Simulation summary

Within r²SCAN, SnZrSe4 (No. 82) ((001)-plane biaxial strain: +1%) is found to have a lattice constant a of 6.082 Å, a c-axis length of 10.78 Å, a D_calc of 4.380 g cm⁻³, a mean nearest-neighbor separation of 2.547 Å, a shortest Se–neighbor distance in the first coordination shell of 2.547 Å and a longest Se–X distance (X = first-shell neighbor) of 2.550 Å.
Within r2SCAN+rVV10, YBaPI2 (P-6m2) (at 6 GPa) is found to have a lattice constant a of 4.384 Å, a c-axis length of 11.11 Å, a D_calc of 4.587 g cm⁻³ and a mean nearest-neighbor separation of 3.000 Å.